{"formula": "ScTaAu8", "sg": "No. 83", "xc": "LAK", "energy of formation [eV per atom]": -0.21}
{"formula": "PbMgSSe", "sg": "No. 115", "xc": "PET-OMAD-S (machine-learned potential)", "energy of formation [eV per atom]": -0.76}
{"formula": "Na2CdI4", "sg": "No. 121", "xc": "r2SCAN", "energy of formation [eV per atom]": -1.24}
{"formula": "HgPt3Al8", "sg": "No. 221", "xc": "PBEsol", "energy of formation [eV per atom]": -0.66}
{"formula": "TaVC", "sg": "P31m", "xc": "r2SCAN+SOC", "energy of formation [eV per atom]": -0.59}
{"formula": "Ga2AlAs3", "sg": "No. 164", "xc": "PBEsol", "energy of formation [eV per atom]": -0.11}
{"formula": "Co4PtAl5", "sg": "No. 123", "xc": "optB88-vdW", "remark": "doubtful: it includes the strain energy of another functional's geometry", "energy of formation [eV per atom]": -0.65}
{"formula": "MoWO5", "sg": "Amm2", "xc": "HSE06", "energy of formation [eV per atom]": -1.91}
{"formula": "MgZnGa4O8", "sg": "No. 216", "xc": "r2SCAN", "energy of formation [eV per atom]": -2.23}
{"formula": "CaAg2Ge2", "sg": "I4/mmm", "xc": "PBEsol", "energy of formation [eV per atom]": -0.35}
{"formula": "Hf2ZrTi3N6", "sg": "No. 12", "xc": "LDA", "remark": "doubtful: it includes the strain energy of another functional's geometry", "energy of formation [eV per atom]": -2.15}
{"formula": "Ag2ScBSe4", "sg": "No. 82", "xc": "r2SCAN+rVV10", "remark": "doubtful: it includes the strain energy of another functional's geometry", "energy of formation [eV per atom]": -0.60}
{"formula": "Hf2NiAl3", "sg": "No. 166", "xc": "LDA", "energy of formation [eV per atom]": -0.55}
{"formula": "Ag3Ge", "sg": "No. 221", "xc": "WC", "energy of formation [eV per atom]": 0.08}
{"formula": "NbVWSi6", "sg": "No. 42", "xc": "HSE06", "remark": "doubtful: it includes the strain energy of another functional's geometry", "energy of formation [eV per atom]": -0.43}
{"formula": "La2NiCu", "sg": "No. 38", "xc": "MS1", "energy of formation [eV per atom]": -0.22}
{"formula": "Cs3FI2", "sg": "No. 164", "xc": "HSE06", "energy of formation [eV per atom]": -2.00}
{"formula": "RhPt5", "sg": "No. 12", "xc": "SevenNet-0 (machine-learned potential)", "energy of formation [eV per atom]": 0.00}
{"formula": "SnTi2S5Se", "sg": "Cm", "xc": "r2SCAN+rVV10", "energy of formation [eV per atom]": -1.19}
{"formula": "BeInAlSe4", "sg": "No. 82", "xc": "LDA", "energy of formation [eV per atom]": -0.71}
{"formula": "Cd2InSbO6", "sg": "No. 146", "xc": "SCAN", "remark": "doubtful: it includes the strain energy of another functional's geometry", "energy of formation [eV per atom]": -1.59}
{"formula": "AlGa3AsSb3", "sg": "No. 25", "xc": "PET-MAD-S 1.6 (machine-learned potential)", "energy of formation [eV per atom]": -0.30}
{"formula": "HgInPTe", "sg": "No. 160", "xc": "HSE06", "energy of formation [eV per atom]": -0.25}
{"formula": "SrAgZn2Al", "sg": "No. 44", "xc": "LDA", "energy of formation [eV per atom]": -0.25}